Calculated properties

Q: What does PBE give for CuZn3 (space group P6_3/mmc)?
A: The a-axis lattice constant is 5.466 Å, the c is 4.278 Å, the crystal density is 7.790 g/cc and the average distance from each atom to its closest neighbor is 2.642 Å.

Task: estimate the PBE result for ordered PbHf0.5Ti0.5O3 (space group P4mm) (+1.6% biaxial strain in the (001) plane).
Answer: a-axis lattice constant 4.093 Å, c 8.279 Å, crystal density 8.820 g/cc, average distance from each atom to its closest neighbor 2.096 Å, minimum distance from O to its nearest neighbors 1.802 Å and maximum distance from O to its first-shell neighbors 2.075 Å

Task: estimate the r2SCAN result for matlockite (PbFCl) (space group P4/nmm).
Answer: a-axis lattice constant 4.107 Å, c 7.251 Å, crystal density 7.106 g/cc, average distance from each atom to its closest neighbor 2.719 Å, minimum distance from Pb to its nearest neighbors 2.535 Å and maximum distance from Pb to its first-shell neighbors 2.535 Å
In the lab, it shows a = 4.09, c = 7.21 Å (matlockite) and a density of 7.12 g/cm³ (matlockite, specific gravity).

Q: What does PBE give for TiNb2N3 (space group C2/m) (-1.2% biaxial strain in the (001) plane)?
A: The a-axis lattice constant is 5.280 Å, the lattice parameter b is 9.131 Å, the c is 5.403 Å, the crystal density is 7.426 g/cc, the average distance from each atom to its closest neighbor is 2.136 Å and the minimum distance from Ti to its nearest neighbors is 2.093 Å.

Q: What does PBE+D3(BJ) give for ordered BiSbSe1.5Te1.5 (space group Cm)?
A: The a-axis lattice constant is 20.04 Å, the lattice parameter b is 4.200 Å, the c is 7.245 Å, the crystal density is 7.014 g/cc, the average distance from each atom to its closest neighbor is 2.902 Å and the β angle of the conventional unit cell is 95.97 deg.

Task: estimate the PBEsol result for Ge3Si7 (space group Imm2) (at 2 GPa).
Answer: a-axis lattice constant 3.860 Å, lattice parameter b 3.863 Å, c 27.25 Å, crystal density 3.387 g/cc, average distance from each atom to its closest neighbor 2.353 Å and minimum distance from Si to its nearest neighbors 2.341 Å

Q: What does PBEsol give for ordered Sn0.2Si0.8C (space group I-4)?
A: The a-axis lattice constant is 7.081 Å, the c is 4.495 Å, the crystal density is 4.290 g/cc and the average distance from each atom to its closest neighbor is 1.913 Å.

Task: estimate the PBE result for ordered In0.5Ga0.5N (space group R3m).
Answer: a-axis lattice constant 3.394 Å, c 16.73 Å, crystal density 6.343 g/cc and average distance from each atom to its closest neighbor 2.016 Å

Task: estimate the PBE result for SnSi7C8 (space group P3m1).
Answer: a-axis lattice constant 3.156 Å, c 20.75 Å, crystal density 3.818 g/cc and average distance from each atom to its closest neighbor 1.905 Å

Q: What does r2SCAN give for In2NSb (space group P-4m2) (at 3 GPa)?
A: The a-axis lattice constant is 3.913 Å, the c is 6.032 Å, the crystal density is 6.571 g/cc, the average distance from each atom to its closest neighbor is 2.361 Å and the average distance from the N site to its 4 nearest neighbors is 2.225 Å.

Task: estimate the r2SCAN result for TiVN2 (space group Pmm2) (-1% biaxial strain in the (010) plane).
Answer: a-axis lattice constant 2.636 Å, lattice parameter b 2.832 Å, c 4.828 Å, crystal density 5.842 g/cc, average distance from each atom to its closest neighbor 2.070 Å and minimum distance from V to its nearest neighbors 2.045 Å

Task: estimate the PBE+D3(BJ) result for ordered W0.75Mo0.25SeTe (space group Pmm2) (-2% uniaxial strain along [001]).
Answer: a-axis lattice constant 3.400 Å, lattice parameter b 13.43 Å, c 5.738 Å, crystal density 9.345 g/cc, average distance from each atom to its closest neighbor 2.584 Å and minimum distance from W to its nearest neighbors 2.519 Å

Task: estimate the PBE+U result for Ba5Ti4VO15 (space group Cmmm).
Answer: a-axis lattice constant 5.678 Å, lattice parameter b 28.38 Å and c 4.020 Å

Task: estimate the PBE+U result for V5Fe4Zn3O16 (space group P-4m2).
Answer: a-axis lattice constant 6.079 Å and c 8.532 Å

Task: estimate the PBE result for LaNdH6 (space group R-3m).
Answer: a-axis lattice constant 3.866 Å, c 18.94 Å, crystal density 5.877 g/cc, average distance from each atom to its closest neighbor 2.338 Å, minimum distance from H to its nearest neighbors 2.325 Å and maximum distance from H to its first-shell neighbors 2.730 Å

Task: estimate the PBE+U result for RbK2Mn2O4 (space group Cmcm).
Answer: a-axis lattice constant 6.341 Å, lattice parameter b 9.936 Å and c 10.95 Å